Calculated properties

Fe on Si's site in 3C-SiC (F-43m) (3C polytype, charge +2, spin 1, about Td symmetry, nucleus: C with 1 Fe at 1.91 Å and 3 Si at 1.92 Å, 1.91 Å from the atom with the most spin, mean of 4 alike) was studied in hybrid DFT (HSE06) (remark: may be spin-contaminated), where its isotropic ¹³C hyperfine coupling constant equals -12.5 MHz, its anisotropic ¹³C HFC A_aniso (A∥ = A_iso + 2A_aniso) equals -6.29 MHz, its Voronoi atomic spin population ρ equals -0.153 electrons, its Ns↑ − Ns↓ in the atom's PAW sphere equals -0.007 electrons and its local p-channel spin population (PAW-sphere projection) equals -0.099 electrons.